First-principles data

AgBi2Se3Cl [P21/m, monoclinic], (010) surface plane, 4.1 Å film by HISS -> electron affinity (EA) 3.8 eV
YTl2BiS4 [P2/m], Zr substituting for Bi, 1 in 4 by DFT-LDA -> substitutional energy -3.2 eV